Calculated properties

Q: What does transition-state theory on r²SCAN+rVV10 give for the etch step (*Si)2(*SiF)SiF + HF(g) → (*Si)2SiF2 + *SiHF (HF breaking the Si-Si dimer bond; biaxially strained by -2%) on fluorine-passivated Si(100)-2×1 surface with one fluorine atom on each dimer atom (1.14 nm² cell) (remark: this method missed its lab check on barriers)?
A: The log₁₀ of the barrier-crossing rate (s⁻¹ per free site) from the gas phase at 25 °C and 1 Torr is -15.9, the log₁₀ of the barrier-crossing rate (s⁻¹ per free site) from the gas phase at 250 °C and 1 Torr is -7.9, the log₁₀ of the barrier-crossing rate (s⁻¹ per free site) from the gas phase at 600 °C and 1 Torr is -3.5, the log10(k/s⁻¹) for barrier crossing from the adsorbed state at 25 °C is -12.8, the log10(k/s⁻¹) for barrier crossing from the adsorbed state at 250 °C is -2.0 and the log10(k/s⁻¹) for barrier crossing from the adsorbed state at 600 °C is 3.7.

Q: What does transition-state theory on HSE06-D3(BJ)//r²SCAN+rVV10 give for the etch step (*O)3Si(OH) + H3PO4(g) → (*O)2Si(OH)(OPO(OH)2) + *OH (H3PO4 breaking the Si-O back bond) on α-cristobalite SiO2(101) slab terminated by 4.9 single Si–OH groups per nm² of surface (1.63 nm² cell) (remark: r2SCAN+rVV10 missed its lab check on barriers)?
A: The log₁₀ of the barrier-crossing rate (s⁻¹ per free site) from the gas phase at 250 °C and 1 Torr is -1.2, the log₁₀ of the barrier-crossing rate (s⁻¹ per free site) from the gas phase at 600 °C and 1 Torr is -1.0, the log10(k/s⁻¹) for barrier crossing from the adsorbed state at 25 °C is -10.4, the log10(k/s⁻¹) for barrier crossing from the adsorbed state at 250 °C is -0.7 and the log10(k/s⁻¹) for barrier crossing from the adsorbed state at 600 °C is 4.4.

Q: What does transition-state theory on r²SCAN+rVV10 give for the reaction AsH3(g) → AsH2* + H* (dissociative adsorption) at the two atoms of one dimer (bare Ge and bare Ge) on otherwise H-covered Si(001)-2×1 (2.36 nm² cell) (remark: this method missed its lab check on barriers)?
A: The log10 r (r in s⁻¹ per free site), from the gas phase at 1 Torr and 400 °C is 3.2, the log10 r (r in s⁻¹ per free site), from the gas phase at 1 Torr and 600 °C is 3.1, the log10 r (r in s⁻¹ per free site), from the gas phase at 1 Torr and 800 °C is 3.1, the log10 r (r in s⁻¹ per free site), from the gas phase at 1 Torr and 1000 °C is 3.1, the log10(k/s⁻¹) from the adsorbed state at 400 °C is 8.3 and the log10(k/s⁻¹) from the adsorbed state at 600 °C is 9.2.